Computed values

Q: What does DFT-PBEsol give for W2RuNi2Si4 (space group P3m1)?
A: The frequency of the lowest Γ-point optical mode (negative values denote imaginary frequencies) is 79.02 1/cm.

Q: What does PET-OMAD-S (machine-learned potential) give for Ag6Cu (space group R-3)?
A: The frequency of the lowest Γ-point optical mode (negative values denote imaginary frequencies) is 94.04 1/cm.

Task: estimate the PET-OMat-S (machine-learned potential) result for FeCo3Ga2 (space group P4/mmm).
Answer: frequency of the lowest Γ-point optical mode (negative values denote imaginary frequencies) 126.5 1/cm

Task: estimate the DFT-PBEsol result for La2LuScO6 (space group P-6m2).
Answer: frequency of the lowest Γ-point optical mode (negative values denote imaginary frequencies) 68.24 1/cm

Q: What does DFT-PBEsol give for CsInVCl6 (space group P312) (remark: not the ground state)?
A: The frequency of the lowest Γ-point optical mode (negative values denote imaginary frequencies) is 45.70 1/cm.

Q: What does SevenNet-l3i5 (machine-learned potential) give for Fe5Ni6Ge (space group Immm)?
A: The frequency of the lowest Γ-point optical mode (negative values denote imaginary frequencies) is 78.96 1/cm.

Task: estimate the DFT-PBEsol result for Rh5Ni4 (space group I4/mmm).
Answer: frequency of the lowest Γ-point optical mode (negative values denote imaginary frequencies) 137.7 1/cm

Q: What does DFT (LDA) give for RbIn4I5 (space group I4/m)?
A: The frequency of the lowest Γ-point optical mode (negative values denote imaginary frequencies) is 20.00 1/cm.